Crystal	Method	Depth of the first electron [eV]	Relaxation energy of the first electron [eV]	Optical depth of the first electron [eV]	Binding energy [eV]
Sn–F–Sc complex in polar HfO2 (3-fold coordinated F, Δμ(O) = −2 eV)	hybrid DFT (HSE06)	1.60	1.41	3.01	0.267